Calculated properties

Formula & Space group & Case & Theory & Remark & Result \\
\hline
V-doped 2H-WS₂ (P63/mmc) with 4.17% of W sites substituted (7.7×10²⁰ cm⁻³) & - & bulk layered compound, periodic impurities in the neutral charge state, lattice vectors from r2SCAN+rVV10 before doping, SOC off & HSE06 on r2SCAN+rVV10 geometries & this method missed its lab check & optical (conductivity) effective mass of holes in the c direction (undoped host, RBA, same carrier density) 0.889 m0; optical mass m*_opt normal to c (undoped host, rigid bands, same hole concentration) 0.682 m0 \\
sinoite (Si₂N₂O) & - & P substitutional on Si (P_Si), charge -2, spin 1/2, about C1 symmetry, nucleus: Si with 3 N at 1.63 to 1.78 Å and 1 O at 1.66 Å, 3.94 Å from the atom with the most spin & PBEsol on HSE06 geometries & this charge is never the stable one & Voronoi atomic spin population ρ 0.012 electrons \\
a-InGaZnO₄ cooled at a rate of 270 × 10¹² K/s & - & O atom (bonded to 2 In and 2 Zn at 1.96 to 2.24 Å), sample 4, generated by quenching, no defect introduced & LAK on r2SCAN geometries & such values missed their lab check; a learned potential made the glass & oxygen-17 quadrupolar coupling C_Q 2.09 MHz \\
ZB GaAs & - & Sn substitutional on Ga complexed with a missing Ga atom (Sn_Ga–v_Ga), charge -2, atom: As with 3 Ga at 2.41 to 2.43 Å, 2.2 Å from the defect & r2SCAN & - & ground-state q_Bader(As) -0.52 e; As Bader charge variation ΔQ with respect to the perfect lattice 0.15 e \\
unpassivated silicon (100) in the p(2×2) tilted-dimer structure & - & Si atom (in Cl3Si; bonded to 3 Cl, and to Si of the surface) of reacted SiCl4 (split into Cl3Si (on Si) and Cl (on Si)), surface coverage 0.85 nm⁻² & r2SCAN+rVV10 & other products may be lower & d_min(Si–Cl) 2.04 Å; d_max(Si–Cl) 2.06 Å; length of the Si–Si bond to the surface 2.32 Å; height relative to the topmost heavy atom of the surface before adsorption 1.8 Å \\
fifth transition state in the aqueous cleavage of the Si-N bond of SiH(NH2)2-NHSiH3 (a cluster model of hydrogen-rich nitride or polysilazane) by HF & - & 3 further explicit waters, etchant at 1 mol/L, associative path; at this point: Si-N breaks and H transfer & B3LYP-D4/C-PCM & - & interatomic distance r(Si-N) for the bond to the departing group 2.588 Å; imag. freq. (abs. value) 119 cm-1 \\
Ge dangling bond back-bonded to three Ge atoms near the SiO₂/Ge(001) interface & - & 1.1 Å into the Ge from interface 2, total charge 0, reaction: Ge• + H2 → Ge-H + H & r2SCAN & one path at one site in one model; the end was held apart, and is no minimum; a doubtful saddle; no saddle lies above both ends; only H's modes are counted; not checked against measurements & ΔZPE of the forward barrier for H -0.094 eV; ΔE_ZPE‡ (forward, D) -0.067 eV; ΔZPE‡_rev (H) 0.000 eV; ZPE(transition state) − ZPE(final state) for deuterium 0.000 eV; change in reaction energy due to zero-point energy, for hydrogen -0.094 eV; ΔZPE of reaction for D -0.067 eV \\
an isolated pair of neutral Ar and Ge atoms & - & lowest electronic state found, head-on collision, by centre-of-mass energy & scalar-relativistic PBE0 & not checked against measurements & distance of closest approach at 1000 eV 0.518 Å; distance of closest approach at 3000 eV 0.3449 Å \\
a 6-atom Rh cluster on bare α-MoO3(010) & - & lowest form found, unreacted with the surface & rev-vdW-DF2 & the same calculation in r2SCAN+rVV10 missed its lab check & energy gain per atom on clustering of isolated adatoms (positive if clustering is favorable) 0.48 eV; E_f/atom, referenced to the bulk metal 1.87 eV; per-atom atomisation energy of the adsorbed cluster into gas-phase atoms, leaving the clean slab 4.24 eV; fragmentation energy into adsorbed clusters of 4 and 2 atoms 0.55 eV; fragmentation energy into adsorbed clusters of 3 and 3 atoms 0.73 eV \\
HCl-induced splitting of In(OH)₂(H₂O)-PH₂ (InP model cluster) at its In–P bond under aqueous conditions & - & with 3 extra waters treated explicitly, 1 mol L⁻¹ preassembled etchant, metal first coordinates the incoming group & LC-ωPBE-D3(BJ)/SMD//B3LYP-D4 & this method missed its lab check; includes the metal's uptake of water; the metal may hold too few waters & ΔG of the product complex vs. separated reactants (25 °C) -46.1 kJ/mol \\
Pd–Pb pair (neutral atoms, isolated) & - & lowest potential curve found, separated-atom asymptote set to zero & scalar-relativistic ωB97M-V & not checked against measurements; lacks spin-orbit coupling, which matters here & pair potential V(r) at r = 1.2 Å 135.2 eV; pair potential V(r) at r = 1.3 Å 88.06 eV; pair potential V(r) at r = 1.4 Å 56.90 eV; pair potential V(r) at r = 1.5 Å 36.41 eV; pair potential V(r) at r = 1.6 Å 22.79 eV; pair potential V(r) at r = 1.8 Å 7.775 eV \\
hafnium oxide (HfO₂) & Pca2₁ & hafnium–oxygen divacancy (v_Hf–v_O), charge -1, spin 1/2, on the O site with 3 Hf at a mean 2.10 Å, about C1 symmetry, nucleus: O with 3 Hf at 2.08 to 2.71 Å and 1 O at 2.22 Å, with the most spin & r2SCAN on HSE06 geometries & this charge is never the stable one; the electron may be partly the host's own & oxygen-17 quadrupole coupling constant (QCC) -10.3 MHz; Voronoi atomic spin population ρ 0.648 electrons \\
an isolated pair of neutral Mg and Pd atoms & - & lowest electronic state found, spin-unrestricted & scalar-relativistic r2SCAN & - & number of spin-up minus spin-down electrons with the atoms 2.2 Å apart 0.00 \\
defect-pyrochlore polymorph of BaTiO₃ & - & stress-free, space group Cc & r2SCAN+rVV10 & not checked against measurements; the defect-pyrochlore cell is probably only metastable; the defect-pyrochlore cell's phonons weren't tested & smallest lattice constant 10.403 Å; second-longest lattice constant 10.403 Å; largest unit cell length 10.407 Å; formula-unit volume 70.39 Å3; largest displacement magnitude u_max from ideal positions 0.09 Å \\
the Al adatom on Al/Zr-terminated CrB-type ZrAl(001) & - & ideal cut & r2SCAN & this method missed its lab check on pure metals' adatoms; may include the magnetism of the slab's underside; no saddle was resolved above the path's highest minimum; the saddle point is unconfirmed; uses lower magnetic states in which it wasn't relaxed; this ideal face wouldn't be stable in equilibrium & Em (∥ [100]) 0.61 eV; Em⊥, migration barrier perpendicular to the [100] direction 1.93 eV \\
loss of a C atom from CCHO* to the Ru(0001) surface, leaving HCO* + C* & - & - & harmonic transition-state theory on optB88-vdW//rev-vdW-DF2 & the same calculation in rev-vdW-DF2 missed its lab check on barriers & log10 k_fwd (s⁻¹) at 200 °C 7.1; log10 k_fwd (s⁻¹) at 300 °C 8.1; log10 k_fwd (s⁻¹) at 400 °C 8.8; log10 of the reverse rate coefficient in s⁻¹ per surface site at 300 °C, for unit coverages of the reacting species 7.4 \\